Simulation summary

the study of a defect in HSE06 (on r²SCAN's structures) gives a Mn dopant on a Ga site (Mn$_{Ga}$) in β-Ga$_2$O$_3$ a HSE06 donor ionization energy of 2.84 eV, a HSE06 defect acceptor level above the VBM of 2.91 eV and a deepest defect transition level measured from the nearer of the VBM and CBM (HSE06) of 1.34 eV.